Simulation summary

HSE06 run on polar Pca2₁ Hf₀.₅Zr₀.₅O₂ with cation-site fractions of 6.25% Sc and 6.25% Ta, cell and ions relaxed to zero stress, single Hf₁₄Zr₁₄Sc₂Ta₂O₆₄ SQS cell, single-domain state, 1 along the long axis, 3 along P measured from the fluorite phase (remark: not checked against measurements) finished: 33 component of the piezoelectric strain tensor d = -1.6 pm/V, 31 component of the piezoelectric strain tensor d = -4.9 pm/V, 32 component of the piezoelectric strain tensor d = -1.8 pm/V, 15 component of the piezoelectric strain tensor d = -4.3 pm/V, 24 component of the piezoelectric strain tensor d = 6.2 pm/V, d33,f of a substrate-clamped film along the c axis = -3.40 pm/V